Simulation summary

Within r2SCAN meta-GGA, tetragonal MnVTa2 in P4/mmm, tetragonal is found to have a net spin moment of 0.0 μB per atom.
Within r2SCAN meta-GGA, monoclinic MnCr5 in C2/m, monoclinic is found to have a net spin moment of 0.0 μB per atom.
Within r2SCAN meta-GGA, Ti3In5 in Pmmm is found to have a net spin moment of 0.0 μB per atom.
monoclinic PaSrK2Te4 in P2/m, monoclinic was studied in r2SCAN+rVV10, where its net spin moment equals 0.1 μB per atom.